## ZrS2Br2, sheet
WC results
ionization potential (IP): 6.07 eV

## (010)-oriented Ti2HgBr4 surface (C2/m), film thickness 5.2 Å
r2SCAN results
ionization potential (IP): 4.25 eV